{"compound": "a-In2O3", "system": "O atom (bonded to 3 In; 3.61 Å from the defect) at interstitial H (charge -1; as H on metal; nearest metals In at 1.7 Å, In at 3.1 Å, In at 3.1 Å, In at 3.2 Å and In at 3.5 Å)", "method": "r²SCAN", "remark": "such values missed their lab check; a learned potential made the glass; usually not the lowest form at this charge; includes a lasting rearrangement of the glass", "C_Q (e²qQ/h) of ¹⁷O [MHz]": 5.39, "quadrupolar asymmetry parameter ηQ": 0.46}